compound, theory, distance to the closest Ru atom at the foot of the step [Å], Bader charge at the step's foot [e], absolute value of the Hirshfeld magnetic moment at the step's foot [μ_B]
a single Cu adatom at a B step (with a triangular microfacet) of Ru(0001), PBEsol, 2.46, 0.03, 0.00